Compound	Symmetry	Theory	Energy of mixing from H2CdO2 and H2MgO2 in the Cm structure [meV/atom]
ordered H₂Mg₀.₅Cd₀.₅O₂	No. 1	optB86b-vdW	8.262